Computed values

According to DFT (PBEsol), a (11-20) slab of CaMn2P2 in P-3m1 (7.5 Å slab) has a surface energy of 1.4 J/m2. According to PBE+D3(BJ), a (10-10) slab of wurtzite CdSe in P6_3mc (7.4 Å slab) (remark: doubtful: it includes the strain energy of another functional's geometry) has a surface energy of 0.4 J/m2. According to DFT (PBE), the (001) surface of CoAl6 in C2/m (19.0 Å film) has a surface energy of 1.0 J/m2. At the DFT-LDA level, a (10-10) slab of WAl5 in P6_322 (4.2 Å slab) shows a surface energy of 2.2 J/m2. According to DFT (PBEsol), the (010) surface of HfZrTiN3 in Imm2 (8.9 Å film) has a surface energy of 1.6 J/m2. According to r2SCAN meta-GGA, the (100) surface of PtPdGeSi in Pmn21 (5.4 Å film) (remark: doubtful: it includes the strain energy of another functional's geometry) has a surface energy of 1.4 J/m2. According to DFT (PBE), the (010) surface of ZrTa2C3 in Immm (4.6 Å film) has a surface energy of 1.7 J/m2. At the EAM (force field) level, a (010) slab of NiCuAl in Cm (6.8 Å slab) shows a surface energy of 1.6 J/m2. At the LAK level, the (110) surface of Ga2SeS in Pmn21 (10.4 Å film) (remark: doubtful: it includes the strain energy of another functional's geometry) shows a surface energy of 0.5 J/m2. According to DFT-LDA, a (010) slab of ordered Ga0.5Al0.5As in Cm (8.0 Å slab) (remark: doubtful: it includes the strain energy of another functional's geometry) has a surface energy of 0.8 J/m2. According to DFT (PBEsol), a (001) slab of LuNbO4 in P2_1 (16.0 Å slab) (remark: doubtful: it includes the strain energy of another functional's geometry) has a surface energy of 2.0 J/m2. At the DFT (PBE) level, the (11-20) surface of Mg4SeTe3 in P3m1 (9.0 Å film) shows a surface energy of 0.3 J/m2. According to PET-OMat-S (machine-learned potential), a (11-20) slab of SnGe2SeTe2 in P3m1 (4.2 Å slab) has a surface energy of 0.2 J/m2. At the DFT (PBEsol) level, the (11-20) surface of SrMg2Bi2 in P-3m1 (9.6 Å film) shows a surface energy of 0.6 J/m2. When HfC (phase not stated) is measured, the mean surface energy is 1.825 J/m² (1773 K, multiphase equilibrium). According to DFT (PBE), a (110) slab of rock-salt HfC in Fm-3m (4.9 Å slab) (remark: doubtful: it includes the strain energy of another functional's geometry) has a surface energy of 3.9 J/m2. At the WC level, a (010) slab of FeCo2Pt3 in C2/m (7.6 Å slab) (remark: doubtful: it includes the strain energy of another functional's geometry) shows a surface energy of 2.7 J/m2. At the MEAM (force field) level, a (100) slab of C11b FeAl2 (8.9 Å slab) shows a surface energy of 1.5 J/m2. At the DFT (PBEsol) level, a (11-20) slab of Cu2AsBr in P3m1 (3.5 Å slab) shows a surface energy of 0.3 J/m2. According to DFT (PBE), a (010) slab of NbMo in Cmmm (6.9 Å slab) has a surface energy of 2.5 J/m2. At the optB88-vdW level, a (001) slab of ordered PdTe0.5S1.5 in P2_1 (18.6 Å slab) (remark: doubtful: it includes the strain energy of another functional's geometry) shows a surface energy of 0.0 J/m2. According to DFT (PBE), the (100) surface of rutile WO2 in P42/mnm (12.5 Å film) has a surface energy of 1.5 J/m2. At the RPBE level, the (111) surface of antifluorite Li2Se in Fm-3m (17.4 Å film) shows a surface energy of 0.3 J/m2. At the DFT (PBE) level, a (11-20) slab of ordered AlAs0.5Sb0.5 in R3m (8.4 Å slab) (remark: doubtful: it includes the strain energy of another functional's geometry) shows a surface energy of 0.6 J/m2. At the DFT (PBE) level, the (010) surface of PtPd5Si3 in Amm2 (22.4 Å film) shows a surface energy of 1.4 J/m2. According to DFT (PBEsol), a (110) slab of ordered W0.5Mo0.5Ge0.5Si1.5 in P4mm (6.8 Å slab) has a surface energy of 2.3 J/m2. At the SevenNet-l3i5 (machine-learned potential) level, the (110) surface of zircon-type ScPO4 in I41/amd (7.0 Å film) shows a surface energy of 0.8 J/m2. According to EAM (force field), a (0001) slab of TaW3 in R-3m (3.7 Å slab) has a surface energy of 3.1 J/m2. According to DFT (PBEsol), a (001) slab of rock-salt BaSe in Fm-3m (9.8 Å slab) has a surface energy of 0.3 J/m2. At the DFT (PBEsol) level, a (11-20) slab of ordered In0.75Al0.25N in P3m1 (5.1 Å slab) shows a surface energy of 1.5 J/m2. At the r2SCAN meta-GGA level, a (001) slab of Ni3In2Bi2 in C2/m (15.4 Å slab) shows a surface energy of 0.8 J/m2. According to SCAN, a (110) slab of KAg3Se2 in C2/m (4.2 Å slab) (remark: doubtful: it includes the strain energy of another functional's geometry) has a surface energy of 0.3 J/m2. Experimentally, Pd (fcc, Fm-3m) has a mean surface energy of 2.1 J/m². According to DFT (PBEsol), a (001) slab of fcc Pd (21.3 Å slab) has a surface energy of 1.9 J/m2.